Calculated properties

formula & system & functional & remark & O vacancy filling energy relative to ½F2 (q = 0 empty, q = +1 filled, E_F at the CBM, negative if exothermic) [eV] & O vacancy filling energy relative to ½F2 (q = +2 empty, q = +1 filled, E_F at the CBM, negative if exothermic) [eV] \\
\hline
F occupying the oxygen site in a-InGaZnO4 cooled from the melt at 270 K/ps & mean over sites & HISS & a learned potential made the glass; not checked against measurements; the sites that gave a value needn't be typical & -4.40 & -5.10 \\